DFT results

According to v2-sregTM, substitutional Pt on the Pd site (Pt_{Pd}) (5-fold site) in Sn2Pd4Mg (R-3m, No. 166) (1/16 substitution) has a density of states within about 0.4 eV of the Fermi energy of 0.468 states/eV per atom.
At the SCAN level, L12 Ni3Sn (Pm-3m) shows a density of states within about 0.4 eV of the Fermi energy of 0.774 states/eV per atom.
According to N12, substitutional Cd on the In site (Cd_{In}) in GaIn2Mg6 (P-62m, No. 189) (1/6 substitution) (remark: doubtful) has a density of states within about 0.4 eV of the Fermi energy of 0.315 states/eV per atom.
At the PBEsol level, substitutional Mn on the Al site (Mn_{Al}) in 211 MAX phase AlNb2C (1/8 substitution) shows a density of states within about 0.4 eV of the Fermi energy of 0.427 states/eV per atom, a spin polarization P close to the Fermi level of -0.57 %, a total magnetization of the cell of 3.247 Bohr magnetons and a largest on-site spin moment of 3.482 Bohr magnetons.
According to r2SCAN, Nb2CN (P3m1, No. 156) has a density of states within about 0.4 eV of the Fermi energy of 0.380 states/eV per atom.
At the PBEsol level, CrNb2Ti8Sb5 (C2, No. 5) shows a density of states within about 0.4 eV of the Fermi energy of 0.886 states/eV per atom.
According to HSE06, the neutral Si vacancy (V_{Si}) in Al4PtSi (P4/mmm, No. 123) (cell size N_atoms = 24) has a density of states within about 0.4 eV of the Fermi energy of 0.249 states/eV per atom.
At the PBEsol level, a neutral H interstitial in MgLaRu (P31m) (27-atom cell) shows a density of states within about 0.4 eV of the Fermi energy of 0.546 states/eV per atom.
According to optPBE-vdW, Ir2Mg (P6_3/mmc, No. 194) has a density of states within about 0.4 eV of the Fermi energy of 0.735 states/eV per atom.
According to HISS, La substituting for Mo in MoP (P3m1) (1 in 18) has a density of states within about 0.4 eV of the Fermi energy of 0.297 states/eV per atom.
According to r2SCAN, N substituting for C (next to 3 Hf and 3 W) in HfWNbC3 (P3m1) (3.7% N) has a density of states within about 0.4 eV of the Fermi energy of 0.328 states/eV per atom.
At the HSEsol level, Au substituting for Ru in RuPdGa2 (Fm-3m) (1 in 8) shows a density of states within about 0.4 eV of the Fermi energy of 0.349 states/eV per atom.
At the AM05 level, substitutional Mn on the Ti site (Mn_{Ti}) in Cr4TaTi (F-43m, No. 216) (1/4 substitution) shows a density of states within about 0.4 eV of the Fermi energy of 0.836 states/eV per atom, a spin polarization P close to the Fermi level of 13.07 %, a total magnetization of the cell of 3.932 Bohr magnetons and a largest on-site spin moment of 2.901 Bohr magnetons.
According to r2SCAN, the neutral Ba vacancy (V_{Ba}) (site 1 of 2) in YBa3Sb2O9 (P-3m1, No. 164) (cell size N_atoms = 30) has a density of states within about 0.4 eV of the Fermi energy of 0.008 states/eV per atom.
At the HSE06 level, substitutional Pd on the Pt site (Pd_{Pt}) (next to 4 Pt and 8 Ti) in Pt3Ti5 (Cmmm, No. 65) (1/12 substitution) shows a density of states within about 0.4 eV of the Fermi energy of 0.742 states/eV per atom.
At the PBEsol level, Al4ZnAg3Ba2 (P-4m2, No. 115) shows a density of states within about 0.4 eV of the Fermi energy of 0.630 states/eV per atom.
At the r2SCAN level, Ta4AuSiC2 (P-6m2) shows a density of states within about 0.4 eV of the Fermi energy of 0.396 states/eV per atom.
At the HISS level, substitutional Sr on the Ca site (Sr_{Ca}) in AlGa2InIrCa (Pmma, No. 51) (1/4 substitution) shows a density of states within about 0.4 eV of the Fermi energy of 0.216 states/eV per atom.
According to HSE06, O substituting for N (site 2 of 2) in Sc5MoN6 (C2/m) (1 in 18) (remark: doubtful: the cells may differ in a second way, such as a distortion that only some of them made, so their differences needn't come from the stated change) has a density of states within about 0.4 eV of the Fermi energy of 0.192 states/eV per atom.
According to r2SCAN, substitutional Mn on the vanadium site (Mn_{V}) in B2 RuV (Pm-3m, No. 221) (1/16 substitution) has a density of states within about 0.4 eV of the Fermi energy of 0.954 states/eV per atom, a spin polarization P close to the Fermi level of 56.05 %, a total magnetization of the cell of 15.27 Bohr magnetons and a largest on-site spin moment of 3.884 Bohr magnetons.
At the vdW-DF-cx level, Ni2PtTe3Se3 (R3, No. 146) shows a density of states within about 0.4 eV of the Fermi energy of 0.469 states/eV per atom.
According to rMS-RPBEl, SnPd12Sc3 (P4/mmm, No. 123) has a density of states within about 0.4 eV of the Fermi energy of 0.641 states/eV per atom.
At the r2SCAN level, substitutional Al on the Zn site (Al_{Zn}) in Zn2AgMg (I4/mmm, No. 139) (1/16 substitution) shows a density of states within about 0.4 eV of the Fermi energy of 0.261 states/eV per atom.
At the PBEsol level, substitutional Ag on the Ni site (Ag_{Ni}) in Ni2As (Fm-3m, No. 225) (1/16 substitution) shows a density of states within about 0.4 eV of the Fermi energy of 0.793 states/eV per atom.